Task: estimate the r2SCAN on r2SCAN+rVV10 geometries result for a C atom (in CH3; bonded to 3 H, and to Si of the surface; one of 2 alike) of reacted InMe3 (split into CH3In (on Si) and 2 × CH3 (on Si)) on bare Si(111), with adatoms and rest atoms (2×2) (coverage 0.65 per nm²) (remark: the real surface's full reconstruction is left out; other products may be lower).
Answer: Bader charge of C (ground state) -0.76 e, Bader charge of C (with the core hole, counting its charge) -1.39 e, adsorbate's gain of Bader electrons with the core hole (which overstates the charge transfer) 0.27 and range of the initial-state C 1s shifts over the like atoms (highest less lowest) 0.18 eV

Q: What does LAK on r2SCAN geometries give for an O atom (bonded to 2 Ga and 1 Zn; 3.16 Å from the defect) at an O vacancy (charge +2; the missing O was bonded to 1 In, 2 Ga and 1 Zn; nearest metals Zn at 2.2 Å, Ga at 2.3 Å, Ga at 2.3 Å, In at 2.5 Å and Ga at 3.3 Å) in amorphous In-Ga-Zn oxide (In:Ga:Zn = 2:3:1) (remark: such values missed their lab check; a learned potential made the glass; includes a lasting rearrangement of the glass)?
A: The quadrupole coupling C_Q of ¹⁷O is 5.16 MHz.

Task: estimate the DD-r2SCAN result for Ag_Si in zinc-blende Si0.5Ge0.5 (chemically ordered alloy, total spin moment of 1 μ_B in the 0 charge state and 2 μ_B in the -1 charge state) (remark: the spin is unsure; such values missed their lab check).
Answer: emission width at 0 K (electron capture at charge 0) 0.04 eV and emission width at 0 K (hole capture at charge -1) 0.07 eV

Q: What does r2SCAN-D4/SMD//B3LYP-D4 give for Si–N bond cleavage in SiF3-N(CH3)2 (a cluster model of SiCN) by HF2⁻ in aqueous solution (3 additional explicit water molecules, 1 M etchant, associative mechanism) (remark: this method missed its lab check; ωB97M-V's Si-N barriers are far below those from measured etch rates)?
A: The Gibbs energy barrier at 25 °C (largest rise from the reactants or any minimum reached first) is 55.8 kJ/mol and the log10 of the Eyring rate per bond in s⁻¹ (25 °C, 1 mol/L of etchant) is 3.0.

Task: estimate the HSE result for a Ge vacancy near the interface of SiO2 on Si0.5Ge0.5(001) strained to Si (3.3 Å into the Si0.5Ge0.5 from interface 2, at a site bonded to 2 Ge + 2 Si) (remark: one site in one model; this method missed its lab check).
Answer: isotropic Si-29 hyperfine coupling of the atom with the most spin (charge state -1) -317.9 MHz

Task: estimate the RPBE ΔSCF on r2SCAN+rVV10 geometries result for a surface Ru atom (bonded to H and 9 Ru, and to C of the adsorbate; level with the adsorbate-free surface's top heavy atom; one of 4 alike) beside intact adsorbed HfCp2Me2 on clean Ru(0001) (areal coverage of 0.99 per square nanometer) (remark: its lab check passed, but had no case like this; partly dissociated, with a bond stretched by over 18%).
Answer: core-level Ru 3d5/2 binding energy (from the Fermi level, calibrated to one measured line) 279.75 eV and core-level Ru 3d5/2 binding-energy shift (relative to the substrate's own line) -0.25 eV

Task: estimate the HSE06 on r2SCAN geometries result for a Ga atom (bonded to 4 O; 3.92 Å from the defect) at an O vacancy (charge +2; the missing O was bonded to 1 In, 1 Ga and 2 Zn; nearest metals Zn at 1.5 Å, Ga at 2.3 Å, In at 2.4 Å, Ga at 3.2 Å and Zn at 3.3 Å) in underdense amorphous InGaZnO4 of density 5.53 g/cm³ (remark: such values missed their lab check; a learned potential made the glass; the sign means little, as η is near 1).
Answer: quadrupole coupling C_Q of ⁷¹Ga 14.5 MHz

Task: estimate the r2SCAN with semicore states result for an O atom (bonded to 3 Ga at 1.88 to 1.92 Å) in amorphous In-Ga-O with In:Ga = 1:5 (melt-quench model no. 6, without defects) (remark: such values missed their lab check; a learned potential made the glass).
Answer: quadrupole coupling C_Q of ¹⁷O 6.53 MHz

Q: What does r2SCAN ΔSCF on r2SCAN+rVV10 geometries give for a C atom (bonded to H, N and 2 C; one of 2 alike) of intact adsorbed SiH3(NiPr2) on a-HfO2 with OH coverage of 6.7 nm⁻² (areal coverage of 0.84 per square nanometer) (remark: not checked against measurements; one small patch, and a learned potential made the glass)?
A: The initial-state part of the C 1s shift (relative to C bonded to H, N and 2 C in gaseous SiH3(NiPr2)) is 0.28 eV.

Q: What does GGA-PBEsol give for the band of the Ru-C stretch of CH bonded to two C and Ru (mixed with the skeletal bend at CH bonded to two C and Ru; one mode per cell) at the reacting site after the step RuCp2 → Ru(C5H5)* + C5H5* on p(2×2)-O on Ir(111) at a quarter monolayer in fcc hollows (1.0 nm² supercell) (remark: the product may have lower forms)?
A: The mean length of the stretching bonds is 2.190 Å.

Task: estimate the r2SCAN+rVV10 result for the band of the antisymmetric Mo-O stretch of O bonded to two Al and Mo (mixed with the skeletal bend at Al bonded to six O; 2 modes per cell) at the reacting site after the step O-H* + (O)2MoF4* → (O)3MoF3* + HF (earlier: MoF6 binds at O-H and loses F as HF, then the grafted group loses F as HF to another O-H) on hydroxylated α-Al2O3(0001) with a bridging OH density of 15.3 nm⁻² (1.4 nm² supercell) (remark: the product may have lower forms; less sure, as it couples to atoms that were held).
Answer: share of the named motion in the band 52 %

Task: estimate the HSE06 on r2SCAN geometries result for a Ga atom (bonded to 4 O; 3.93 Å from the defect) at an O vacancy with one H 3.6 Å away (charge -1; as H on metal; the missing O was bonded to 1 Ga and 3 Zn; the metals nearest to the vacant site are Zn at 1.2 Å, Ga at 1.6 Å, Zn at 2.4 Å, Ga at 3.0 Å and Ga at 3.5 Å) in a-In–Ga–Zn–O with cation ratio In:Ga:Zn = 1:3:2 (remark: such values missed their lab check; a learned potential made the glass; metals trap two of the electrons, and in HSE06 such forms are almost never as stable as charge +1).
Answer: quadrupole coupling C_Q of ⁷¹Ga 14.7 MHz